| Compound | Space group | Case | Functional | Remark | Result |
|---|---|---|---|---|---|
| K3WS4 | I-43m | (001) surface, 15.2 Å film | DFT-PBEsol | - | electronic density of states near the Fermi level (within about 0.2 eV) 0.674 states/eV per atom |
| Nb8Ru | I4/mmm | (101) face, 12.3 Å film | GAM | - | electronic density of states near the Fermi level (within about 0.2 eV) 1.033 states/eV per atom |
| Co2CuSn4 | R-3m | (10-11) face, 3.5 Å film | DFT (r2SCAN) | doubtful | electronic density of states near the Fermi level (within about 0.2 eV) 0.779 states/eV per atom |
| PtPd8Sn2 | - | (001) film, about 12 Å thick (on the ordered crystal's own axes), with Ni for the outermost Pd | DFT-PBEsol | - | electronic density of states near the Fermi level (within about 0.2 eV) 1.009 states/eV per atom; spin polarization around the Fermi energy -41.21 %; highest spin moment of any atom 0.750 μ_B |
| GaLa6Sn2 | P-62m | (10-10) face, 21.2 Å film | hybrid DFT (HSE06) | - | electronic density of states near the Fermi level (within about 0.2 eV) 1.003 states/eV per atom |
| La3Pd2NiSn3 | P-62m | (10-10) surface, 6.6 Å film | HSE12s | - | electronic density of states near the Fermi level (within about 0.2 eV) 0.654 states/eV per atom |
| Ni2SiZr | - | (10-10)-oriented slab, about 10 Å thick (on the ordered crystal's own axes), with Pd for the outermost Ni | N12 | - | electronic density of states near the Fermi level (within about 0.2 eV) 0.724 states/eV per atom |
| Y2PdGe | P21/m | (110) surface, 10.0 Å film | MGGAC | - | electronic density of states near the Fermi level (within about 0.2 eV) 0.692 states/eV per atom |
| Cu2LuSi2 | I4/mmm | (100) face, 5.8 Å film | HSEsol+SOC | doubtful | electronic density of states near the Fermi level (within about 0.2 eV) 0.333 states/eV per atom |
| InNY2 | Cmcm | (001) face, 4.8 Å film | TM | - | electronic density of states near the Fermi level (within about 0.2 eV) 0.611 states/eV per atom |
| AuRh2Y2 | P4/mbm | (100) face, 10.7 Å film | DFT (r2SCAN) | - | electronic density of states near the Fermi level (within about 0.2 eV) 0.530 states/eV per atom |
| ScNi8P2 | C2/m | (001) surface, 20.2 Å film | r²SCAN+rVV10 | - | electronic density of states near the Fermi level (within about 0.2 eV) 0.671 states/eV per atom |
| AgAu4Ni | P4/mmm | (101) face, 11.1 Å film | HSEsol | - | electronic density of states near the Fermi level (within about 0.2 eV) 0.368 states/eV per atom |
| HfP3Y2 | I4/mmm | (110) face, 13.6 Å film | DFT (r2SCAN) | - | electronic density of states near the Fermi level (within about 0.2 eV) 0.260 states/eV per atom |
| CoHf2N2 | I4/mmm | (001) face, 11.6 Å film | DFT-PBEsol | - | electronic density of states near the Fermi level (within about 0.2 eV) 0.404 states/eV per atom |
| CoGeMgRu | F-43m | - | hybrid DFT (HSE06) | - | electronic density of states near the Fermi level (within about 0.2 eV) 0.257 states/eV per atom; average electron speed at the Fermi level 8.651 10⁵ m/s |
| Pt2Si3Y3 | Cmcm | (110) face, 7.8 Å film | DFT (r2SCAN) | - | electronic density of states near the Fermi level (within about 0.2 eV) 0.619 states/eV per atom |
| AgAl3Ga4 | C2/m | (010) face, 4.3 Å film | DFT-PBEsol | doubtful | electronic density of states near the Fermi level (within about 0.2 eV) 0.411 states/eV per atom |
| Nb3S4 | P-3m1 | ultrathin sheet, 2 layers | vdW-DF | - | electronic density of states near the Fermi level (within about 0.2 eV) 0.310 states/eV per atom |
| Ge2NbSi4W2 | I4mm | - | HISS | - | electronic density of states near the Fermi level (within about 0.2 eV) 0.167 states/eV per atom |
| PdAuAg4 | C2/m | - | hybrid DFT (HSE06) | - | electronic density of states near the Fermi level (within about 0.2 eV) 0.216 states/eV per atom |
| Ag7Au4Sb | C2/m | (110) face, 11.2 Å film | r²SCAN+D3(BJ) | - | electronic density of states near the Fermi level (within about 0.2 eV) 0.258 states/eV per atom |
| Al3PtTi2 | P63/mmc | (10-10) face, 8.9 Å film | DFT-PBEsol | - | electronic density of states near the Fermi level (within about 0.2 eV) 0.931 states/eV per atom; spin polarization around the Fermi energy -13.06 %; highest spin moment of any atom 0.445 μ_B |
| Fe4NiPt4 | I4/mmm | (100) face, 12.1 Å film | DFT-PBEsol | - | electronic density of states near the Fermi level (within about 0.2 eV) 1.081 states/eV per atom; spin polarization around the Fermi energy -51.17 %; highest spin moment of any atom 2.956 μ_B |